Computed values

According to DFT-r2SCAN, SnPbZrTiO6 (Imm2) has a cell volume per atom of 13.6 A^3/atom. According to HSE06@PBE, TaNbO5 (Pmn21) (-1.5% biaxial strain in the (001) plane) has a computed E_g (direct) of 4.554 eV. At the DFT (LDA) level, Hf2CB (R-3m, No. 166) (on the lattice of Hf2CN) shows a computed energy gap of 0.00 eV. According to DFT-PBEsol, SrMgSi (P4/nmm) has a formation energy per atom of -0.43 eV atom⁻¹. At the Stillinger-Weber (force field) level, CdZn4Se5 (I-4m2) (-3% uniaxial strain along [001]) shows an elastic strain energy of 4.250 meV atom⁻¹ and a uniaxial stress (+ tensile, − compressive) of -1.883 GPa. According to vdW-DF-cx, Zr3Pb2CaO9 (P4mm, No. 99) has a computed energy gap of 2.59 eV. According to PET-OMAD-S (machine-learned potential), Pd2BiSn (P-6m2) has a formation energy per atom of -0.42 eV atom⁻¹. At the DFT (LDA) level, ZnPbSeTe (P3m1, No. 156) (on the lattice of PbCdSeTe) shows a conduction-band effective mass of 0.18 m_e.